First-principles data

compound	space group	case	functional	remark	result
Bi2RuScO6	P4/mmm, No. 123	-	PBEsol	-	computed band gap 0.00 eV
Ag2GeWSe6	R3, No. 146	-	PBEsol	-	ρ_calc 7.120 g/cm^3; average distance from each atom to its closest neighbor 2.484 angstrom; length of lattice vector a 6.533 angstrom; ⟨d⟩ from the Ag site to its 6 NNs 2.731 angstrom
alpha-LiAlO2	-	-	rigid-ion Morse (force field)	without LO-TO splitting	highest-frequency Γ mode without LO–TO splitting 849 cm^-1
rutile TiO2	P42/mnm	-0.75% biaxial strain in the (001) plane	PBE	-	(001) out-of-plane strain 0.488 %